DFT results

compound, space group, functional, result
Ba2PtAu, #11, r²SCAN, interband contribution to ε2 at 3 eV 11; interband contribution to ε2 at 5 eV 5.1
Li2AgSn, #225, r²SCAN, interband contribution to ε2 at 0.5 eV 28; interband contribution to ε2 at 0.75 eV 26; interband contribution to ε2 at 1 eV 9.9; interband contribution to ε2 at 1.25 eV 4.1; interband contribution to ε2 at 1.5 eV 9.0; interband contribution to ε2 at 2 eV 13
Sc3PdGaAl2Ge2, #38, r²SCAN, interband contribution to ε2 at 3 eV 16; interband contribution to ε2 at 5 eV 9.7
BaCaMgSn2, #119, r²SCAN, interband contribution to ε2 at 3 eV 17; interband contribution to ε2 at 5 eV 5.0
La2Pd6Cu, #12, r²SCAN, interband contribution to ε2 at 3 eV 14; interband contribution to ε2 at 5 eV 9.4
Pt8CuGa2, C2/m, r²SCAN, interband contribution to ε2 at 3 eV 13; interband contribution to ε2 at 5 eV 6.1
Co6NiRh, P-6m2, r²SCAN, interband contribution to ε2 at 0.5 eV 58; interband contribution to ε2 at 0.75 eV 33; interband contribution to ε2 at 1 eV 30; interband contribution to ε2 at 1.25 eV 41; interband contribution to ε2 at 1.5 eV 50; interband contribution to ε2 at 2 eV 37
Cu6AuZn12, #148, r²SCAN, interband contribution to ε2 at 0.5 eV 60; interband contribution to ε2 at 0.75 eV 15; interband contribution to ε2 at 1 eV 7.5; interband contribution to ε2 at 1.25 eV 6.2; interband contribution to ε2 at 1.5 eV 14; interband contribution to ε2 at 2 eV 18
Nb4AuC3, #194, r²SCAN, interband contribution to ε2 at 0.5 eV 55; interband contribution to ε2 at 0.75 eV 42; interband contribution to ε2 at 1 eV 37; interband contribution to ε2 at 1.25 eV 45; interband contribution to ε2 at 1.5 eV 35; interband contribution to ε2 at 2 eV 25
Sc2SbTe, R-3m, r²SCAN+rVV10, interband contribution to ε2 at 0.5 eV 7.7; interband contribution to ε2 at 0.75 eV 3.3; interband contribution to ε2 at 1 eV 4.4; interband contribution to ε2 at 1.25 eV 6.5; interband contribution to ε2 at 1.5 eV 7.4; interband contribution to ε2 at 2 eV 8.3
Ti3MnPd2Al3, #189, r²SCAN, interband contribution to ε2 at 3 eV 17; interband contribution to ε2 at 5 eV 9.4
Sc2RhIr, P4/mmm, r²SCAN, interband contribution to ε2 at 3 eV 6.1; interband contribution to ε2 at 5 eV 17
MgIn4Bi, #63, r²SCAN, interband contribution to ε2 at 3 eV 7.4; interband contribution to ε2 at 5 eV 1.6
In4Sn, #12, r²SCAN, interband contribution to ε2 at 3 eV 5.0; interband contribution to ε2 at 5 eV 1.0
HfPd6Sn, #123, r²SCAN, interband contribution to ε2 at 3 eV 14; interband contribution to ε2 at 5 eV 7.8
Au2Ga2Bi, #139, r²SCAN, interband contribution to ε2 at 3 eV 13; interband contribution to ε2 at 5 eV 5.1
BaY4Au5, #123, r²SCAN, interband contribution to ε2 at 3 eV 7.8; interband contribution to ε2 at 5 eV 6.3
PdCu4Au, #216, r²SCAN, interband contribution to ε2 at 0.5 eV 35; interband contribution to ε2 at 0.75 eV 25; interband contribution to ε2 at 1 eV 14; interband contribution to ε2 at 1.25 eV 7.8; interband contribution to ε2 at 1.5 eV 21; interband contribution to ε2 at 2 eV 24
Y2Ni2Zn3, #12, r²SCAN, interband contribution to ε2 at 3 eV 13; interband contribution to ε2 at 5 eV 6.1
LaRhIr2, #166, r²SCAN, interband contribution to ε2 at 0.5 eV 86; interband contribution to ε2 at 0.75 eV 48; interband contribution to ε2 at 1 eV 45; interband contribution to ε2 at 1.25 eV 48; interband contribution to ε2 at 1.5 eV 50; interband contribution to ε2 at 2 eV 35
Zn2Sb, #12, r²SCAN, interband contribution to ε2 at 0.5 eV 57; interband contribution to ε2 at 0.75 eV 49; interband contribution to ε2 at 1 eV 41; interband contribution to ε2 at 1.25 eV 41; interband contribution to ε2 at 1.5 eV 37; interband contribution to ε2 at 2 eV 31
Ca2Ru2GeSi, #99, r²SCAN, interband contribution to ε2 at 3 eV 11; interband contribution to ε2 at 5 eV 8.4
Cu3CrS4, #121, r²SCAN, interband contribution to ε2 at 3 eV 8.4; interband contribution to ε2 at 5 eV 2.0
Ti5Ge2Bi, #140, r²SCAN, interband contribution to ε2 at 3 eV 12; interband contribution to ε2 at 5 eV 11